According to PET-OMAD-S (machine-learned potential), Li6ZnO4 (P42/nmc) (ε_biax = +0.5% in the (001) plane) (remark: without LO-TO splitting) has a highest-frequency Γ mode without LO–TO splitting of 678 1/cm.